Simulation summary

Formula	Case	Method	Remark	Result
the reaction NiCl2* → NiCl* + Cl* on Ni/Si-terminated NiSi(111) precovered with 2.6 Si per nm²	1.16 nm² cell	rev-vdW-DF2	this method missed its lab check on clean surfaces' barriers	transition-state energy relative to the separately adsorbed products 0.81 eV; saddle-point energy with respect to the gaseous reactant -3.40 eV; transition-state energy relative to that on the clean surface, both referenced to the gas phase 0.54 eV
the reaction CH3OH* + F* → CH3O* + HF* on Ir(211) precovered with 12.8 F per nm²	1.09 nm² cell	rev-vdW-DF2	this method missed its lab check on clean surfaces' barriers; the layer rearranges into a higher form than its reference, and a lower one may exist; an adsorbed state may be short-lived; the top lies below the separated reactants or products	transition-state energy relative to the separately adsorbed products -0.08 eV
dissociation of AlH(CH3)2* into Al(CH3)2* and H* on the Al-terminated θ-CuAl2(001) surface precovered with 6.8 I atoms/nm²	1.46 nm² cell	RPBE//rev-vdW-DF2	the surface itself rearranges; the layer rearranges into a higher form than its reference, and a lower one may exist	transition-state energy relative to the separately adsorbed products 1.33 eV
O3* → O2* + O* on Rh(111) already carrying 9.9 × 10¹⁴ CO/cm²	1.01 nm² cell	RPBE//rev-vdW-DF2	-	transition-state energy relative to the separately adsorbed products 1.77 eV; saddle-point energy with respect to the gaseous reactant -0.68 eV
reaction MoCp(CO)2* → Mo(CO)2* + (Cp)* on Mo(110) precovered with 11.4 O per nm²	1.75 nm² cell	optB88-vdW//rev-vdW-DF2	the same calculation in rev-vdW-DF2 missed its lab check on clean surfaces' barriers; the layer rearranges into a higher form than its reference, and a lower one may exist; the layer has a lower arrangement that the search missed; the barrier may be far too high, as the path may not begin at the reactant's lowest pose; the surface itself rearranges; the saddle is mainly another motion than the bond's breaking	transition-state energy relative to the separately adsorbed products 1.23 eV
fragmentation of surface-bound SiH3CH3 into CH3 and SiH3 adsorbates on Si-terminated NbSi2(10-12) after preadsorption of 16.3 × 10¹⁴ F atoms/cm²	1.53 nm² cell	optB88-vdW//rev-vdW-DF2	the same calculation in rev-vdW-DF2 missed its lab check on clean surfaces' barriers; the surface itself rearranges; the layer rearranges into a higher form than its reference, and a lower one may exist; the layer has a lower arrangement that the search missed; may include a further rebuilding of the surface; a lower path, on which other bonds change too, may exist	transition-state energy relative to the separately adsorbed products 4.04 eV
reaction RuCl* → Ru* + Cl* on Ru/Si-terminated CsCl-type RuSi(110) precovered with 14.4 Si per nm²	0.97 nm² cell	r2SCAN+rVV10//rev-vdW-DF2	the same calculation in rev-vdW-DF2 missed its lab check on clean surfaces' barriers; the surface itself rearranges	transition-state energy relative to the separately adsorbed products 0.30 eV; transition-state energy relative to that on the clean surface, both referenced to the gas phase -2.37 eV
CH3CHCH2(ads) → CH2CHCH2(ads) + H(ads) on Si-terminated IrSi(011), axes b < a < c, at an Si precoverage of 15.3 nm⁻²	1.57 nm² cell	optB88-vdW//rev-vdW-DF2	the same calculation in rev-vdW-DF2 missed its lab check on clean surfaces' barriers; the surface itself rearranges; an adsorbed state may be short-lived; the barrier may be too high, as the path starts above the reactants' lowest state; the layer is metastable	transition-state energy relative to the separately adsorbed products 1.80 eV
step HCOOH* → COOH* + H* on TMM-precovered Ru(10-15) (2.2 TMM/nm²)	1.35 nm² cell, tmm: trimethylenemethane	optB88-vdW//rev-vdW-DF2	the same calculation in rev-vdW-DF2 missed its lab check on clean surfaces' barriers; the layer rearranges into a lower form than its reference; the layer has a lower arrangement that the search missed; the barrier may be too high, as the path starts above the reactants' lowest state; counts from the reactant's rearranged layer; the top may be too high, as its layer is in a higher form than the reactant's; the search may have missed a lower arrangement of the layer	transition-state energy relative to the separately adsorbed products 1.09 eV
reaction AlH(CH3)2* → Al(CH3)2* + H* on Al-terminated RuAl(100) precovered with 1.9 dmbd per nm²	1.61 nm² cell, dmbd: 2,3-dimethylbutadiene	rev-vdW-DF2	this method missed its lab check on clean surfaces' barriers; the program warned about an electronic state	transition-state energy relative to the separately adsorbed products 0.93 eV
Si3H8* → SiH3SiHSiH3* + H*, Co/Si-terminated CoSi(100), 1.3 iPr-amd nm⁻² precoverage	1.56 nm² cell, iPr-amd: N,N'-diisopropylacetamidinate	r2SCAN+rVV10//rev-vdW-DF2	the same calculation in rev-vdW-DF2 missed its lab check on clean surfaces' barriers; the slab's lower magnetic state isn't used	transition-state energy relative to the separately adsorbed products 0.07 eV; saddle-point energy with respect to the gaseous reactant -3.47 eV